## a-ZrO₂, Zr-site C (C(Zr)), site-averaged
r²SCAN results
remark: the same calculation in HSE06 failed its lab check; a learned potential made the glass
transition level ε(+1/0) measured from the VBM: 0.43 eV
transition level ε(0/-1) measured from the VBM: 3.88 eV
transition level ε(-1/-2) measured from the VBM: 2.80 eV
transition level ε(0/-2) measured from the VBM: 3.34 eV

## a-Si₂₄.₈Mg₁₀.₁Sc₃.₉O₅₂.₇N₈.₆
HSE results
remark: a learned potential made the glass
calculated electronic band gap taking tail states into account: 4.729 eV

## a-IGZO (Zn:In:Ga = 57:29:14)
r²SCAN+rVV10 results
remark: a learned potential made the glass
mass density: 6.01 g/cm3

## a-LiTaO₃
r²SCAN+rVV10 results
remark: a learned potential made the glass; this method failed its lab check; its conductivities tend to be low
Allen-Feldman thermal conductivity at 100 K: 0.344 W/m-K
Allen-Feldman thermal conductivity at 150 K: 0.487 W/m-K
Allen-Feldman thermal conductivity at 200 K: 0.592 W/m-K
Allen-Feldman thermal conductivity at 250 K: 0.668 W/m-K
Allen-Feldman thermal conductivity at 400 K: 0.794 W/m-K
Allen-Feldman thermal conductivity at 500 K: 0.834 W/m-K